{"formula": "Co-Hf-Ga compound Co₂HfGa", "sg": "Fm-3m", "xc": "r²SCAN", "ε′(633 nm)": 9.8, "Im(ε) at 633 nm": 18}
{"formula": "Sr-Pd-Bi compound SrPd₂Bi₂", "sg": "P4/nmm", "xc": "r2SCAN+rVV10", "ε′(633 nm)": -6.6, "Im(ε) at 633 nm": 7.2}
{"formula": "TiNb6V", "sg": "Cmmm", "xc": "r²SCAN", "ε′(633 nm)": -4.6, "Im(ε) at 633 nm": 19}
{"formula": "Ca-Y-Ag compound Ca₃YAg₄", "sg": "P4/mmm", "xc": "r²SCAN", "ε′(633 nm)": -5.8, "Im(ε) at 633 nm": 8.1}
{"formula": "Ba-Mg-Pd compound Ba₂Mg₂Pd", "sg": "C2/c", "xc": "r²SCAN", "ε′(633 nm)": -5.7, "Im(ε) at 633 nm": 13}
{"formula": "Ba-Pt-Ag compound Ba₃Pt₂Ag₄", "sg": "C2/m", "xc": "r²SCAN", "ε′(633 nm)": 0.97, "Im(ε) at 633 nm": 12}
{"formula": "nickel cobalt germanide Ni₂CoGe", "sg": "I4/mmm", "xc": "r²SCAN", "ε′(633 nm)": -9.6, "Im(ε) at 633 nm": 26}
{"formula": "Pd-Ag-Bi compound Pd₂AgBi", "sg": "P4/mmm", "xc": "r²SCAN", "ε′(633 nm)": -4.8, "Im(ε) at 633 nm": 23}
{"formula": "La6GeAs2S3", "sg": "C2/m", "xc": "r2SCAN+rVV10", "ε′(633 nm)": 5.2, "Im(ε) at 633 nm": 4.6}
{"formula": "ordered Hf₂Sn₀.₅Ge₀.₅", "sg": "P4/mcc", "xc": "r²SCAN", "ε′(633 nm)": 5.3, "Im(ε) at 633 nm": 15}
{"formula": "Ba-Ni-Zn compound BaNi₂Zn", "sg": "R-3m", "xc": "r²SCAN", "ε′(633 nm)": -1.1, "Im(ε) at 633 nm": 14}
{"formula": "La₂Sc₂Sb₂P", "sg": "I4/mmm", "xc": "r2SCAN+rVV10", "ε′(633 nm)": 6.4, "Im(ε) at 633 nm": 8.3}